First-principles data

Formula	Space group	System	Theory	Remark	Result
trigonal Ti3Fe8Al	P3m1	-	DFT-PBEsol	-	density of states within about 0.4 eV of the Fermi level 1.171 states/eV per atom; spin polarisation near the Fermi level -6.00 %; largest spin moment on one atom 1.177 μB
tetragonal Ta4NbW	P4/mmm	(101) surface plane, 9.3 Å film	r2SCAN+SOC	-	calculated band gap 0.00 eV
2H-LiNbS2	P63/mmc	-	DFT-r2SCAN	-	hole mass (harmonic mean over directions) 0.609 m_e
orthorhombic ordered Ta0.75Nb0.25N	Imm2	-	PET-MAD-S 1.6 (machine-learned potential)	-	volume 10.8 Å³ per atom
triclinic RuNi4Ag3	P1	-	DFT-r2SCAN	doubtful	volume 13.6 Å³ per atom
YSI	-	point defect Se_S in a sheet, 1 in 12	PET-MAD-S 1.6 (machine-learned potential)	-	substitution energy 0.49 eV
orthorhombic Ni13Al3	Amm2	point defect Si_Al (next to 2 Al and 10 Ni), 1 in 6	DFT-r2SCAN	doubtful	substitution energy -0.01 eV
monoclinic VNbO4	C2/m	(110) surface plane, 11.0 Å film	DFT-HSE06	-	ionization energy 6.17 eV
Ta2NbNi3Al6	Cm	-	optPBE-vdW	-	density of states within about 0.4 eV of the Fermi level 0.677 states/eV per atom
Ti2AlN	P63/mmc	As substituting for Al, 1 in 8	DFT (LDA)	doubtful: it includes the strain energy of another functional's geometry	substitution energy -0.41 eV
tetragonal ScZr2Ni2	P4/mbm	(101) surface plane, 10.4 Å film	MACE-MPA-0 (machine-learned potential)	-	surface energy 1.56 J/m²
rhombohedral LaZrN2	R-3m	neutral point defect V_N, 28-atom cell	DFT-r2SCAN	-	density of states within about 0.4 eV of the Fermi level 0.307 states/eV per atom
orthorhombic ordered In0.6Al0.4As0.8Sb0.2	Imm2	(100) surface plane, 8.5 Å film	DFT (LDA)	-	electron affinity 4.20 eV
trigonal Ga6PAs2Sb3	P3m1	neutral point defect Sb_P, 48-atom cell, from the pure elements	DFT-PBEsol	-	formation energy 0.33 eV
orthorhombic Cu2SiSe3	Cmc2_1	-	DFT-r2SCAN	-	hole mass (harmonic mean over directions) 0.661 m_e
tetragonal Hf4MoPd3	P4/mmm	-	DFT-PBEsol	-	lowest optical phonon at the zone centre (negative if imaginary) 47.83 cm⁻¹
IrCuZnGa	-	(100)-oriented film, about 10 Å thick, with Li for the outermost Cu	DFT (LDA)	-	work function 4.12 eV
hexagonal CeZn5	P6/mmm	-	DFT-r2SCAN	doubtful	spin polarisation near the Fermi level 53.15 %
MgBeZn2Te4	P3m1	(11-20) surface, 6.4 Å film	HISS	doubtful: it includes the strain energy of another functional's geometry	surface energy 0.29 J/m²
NbRhSb	F-43m	(110) surface, 6.5 Å film	DFT-PBEsol	-	surface energy 1.31 J/m²
L12 Fe3Ga	-	point defect Bi_Ga, 1 in 8	vdW-DF2	-	density of states within about 0.4 eV of the Fermi level 0.724 states/eV per atom; spin polarisation near the Fermi level -29.57 %; net spin moment of the cell 53.95 μB; largest spin moment on one atom 2.303 μB
tetragonal VMo4Ir5	P4/mmm	(101) surface plane, 10.8 Å film	r2SCAN+SOC	-	work function 4.43 eV
tetragonal La2ZnIn	P4/mmm	(110) surface plane, 8.0 Å film	r2SCAN+SOC	-	work function 3.20 eV
Ta5Nb3C4	Cm	W substituting for Nb (site 1 of 3), 16.7% W	DFT-PBEsol	-	density of states within about 0.4 eV of the Fermi level 0.343 states/eV per atom
monoclinic Tl3SeF	P2_1/m	-	DFT-HSE06	-	calculated band gap 0.79 eV
Y5Te	P4/mmm	(110) surface, 8.0 Å film	DFT (LDA)	-	calculated band gap 0.00 eV
orthorhombic HfPtGe	Pnma	neutral point defect V_Ge, 24-atom cell, from the pure elements	DFT-r2SCAN	-	formation energy 2.08 eV
monoclinic Mg3TlInGa3	C2	-	WC	doubtful: it includes the strain energy of another functional's geometry	energy of mixing from Mg3In2Ga3 and Mg3Tl2Ga3 in the Immm structure 3.692 meV/atom
orthorhombic Ti2AlO5	Cmcm	(001) surface plane, 9.7 Å film	DFT (LDA)	-	work function 3.35 eV
fluorite-type PtAl2	Fm-3m	Bi substituting for Al, 1 in 16	r2SCAN+rVV10	-	density of states within about 0.4 eV of the Fermi level 0.370 states/eV per atom
rhombohedral CaTiO3 (calcium titanium trioxide)	R-3	neutral point defect Ca_Ti, 40-atom cell	DFT-HSE06	-	mean outward shift of the defect site's first shell of neighbours 0.266 Å; largest shift of a host atom 0.509 Å
tetragonal Ti3Mo2Pt	P4/mmm	-	PET-OMat-S (machine-learned potential)	-	volume 15.8 Å³ per atom